Calculated properties

tetragonal strontium titanate [I4/mcm], Os<sub>Ti</sub> center, charge +1, spin 3/2, about C1 symmetry, nucleus: Ti with 6 O at 1.87 to 2.04 Å, 3.93 Å from the atom with the most spin, mean of 3 alike
functional: HSE06 hybrid DFT
remark: hardly checked against measurements for such a metal; some of the distortion may be the host's own
A<sub>iso</sub>(⁴⁷Ti): 0.65 MHz
A<sub>dip</sub>(⁴⁷Ti) (A∥ = A<sub>iso</sub> + 2A_dip): -0.04 MHz

ferroelectric orthorhombic hafnium oxide, O<sub>i</sub>–Ti<sub>Hf</sub>, charge +1, spin 1/2, about C1 symmetry, nucleus: Ti with 8 O at 1.91 to 2.70 Å, part of the defect, 2.16 Å from the atom with the most spin
functional: DD-PBE0 on HSE06 geometries
remark: transition-metal guests' couplings missed their lab check; this charge is never the stable one; the electron may be partly the host's own
A<sub>iso</sub>(⁴⁷Ti): 1.62 MHz
A<sub>dip</sub>(⁴⁷Ti) (A∥ = A<sub>iso</sub> + 2A_dip): 0.23 MHz

rutile (titanium dioxide), H<sub>i</sub>–H<sub>i</sub>, charge 0, spin 1, about C1 symmetry, nucleus: Ti with 6 O at 1.99 to 2.04 Å, 7.49 Å from the atom with the most spin
functional: PBEsol on HSE06 geometries
remark: hardly checked against measurements for such a metal; much of the isotropic part may be the PAW potential's error; the orbital term is left out, and may be large
A<sub>iso</sub>(⁴⁷Ti): 5.66 MHz

4H-silicon carbide, Ti<sub>Si</sub>–P<sub>Si</sub>, 4H polytype, charge 0, spin 1/2, on the quasi-cubic site of Si and the quasi-cubic site of Si, about C1 symmetry, nucleus: Ti with 4 C at 2.02 to 2.11 Å, part of the defect and with the most spin
functional: DD-PBE0 on HSE06 geometries
remark: transition-metal guests' couplings missed their lab check; much of the isotropic part may be the PAW potential's error; the orbital term is left out, and may be large
A<sub>iso</sub>(⁴⁷Ti): 24.4 MHz

wurtzite AlN [P63mc], Ti on Al's site next to interstitial H, charge +1, spin 1/2, about Cs symmetry, nucleus: Ti with 4 N at 1.94 to 2.14 Å, part of the defect and with the most spin
functional: DD-PBE0 on HSE06 geometries
remark: transition-metal guests' couplings missed their lab check; this charge is never the stable one; much of the isotropic part may be the PAW potential's error; the orbital term is left out, and may be large
A<sub>iso</sub>(⁴⁷Ti): 40.5 MHz

monoclinic zirconia [P2<sub>1</sub>/c], Ti<sub>Zr</sub>–Ga<sub>Zr</sub>, charge 0, spin 1/2, about C1 symmetry, nucleus: Ti with 7 O at 1.85 to 2.48 Å, part of the defect, 1.96 Å from the atom with the most spin
functional: PBEsol on HSE06 geometries
remark: transition-metal guests' couplings missed their lab check; a lower, rearranged state exists; much of the isotropic part may be the PAW potential's error; the orbital term is left out, and may be large
A<sub>iso</sub>(⁴⁷Ti): 3.37 MHz

HZO (HfZrO<sub>4</sub>) [Pc], H<sub>i</sub>–Ti<sub>Hf</sub>, polar orthorhombic phase, Hf and Zr in alternate (001) planes, charge 0, spin 1/2, about C1 symmetry, nucleus: Ti with 7 O at 2.08 to 2.36 Å and 1 H at 2.30 Å, part of the defect and with the most spin
functional: HSE06 hybrid DFT
remark: transition-metal guests' couplings missed their lab check; much of the isotropic part may be the PAW potential's error; the orbital term is left out, and may be large
A<sub>iso</sub>(⁴⁷Ti): 45.1 MHz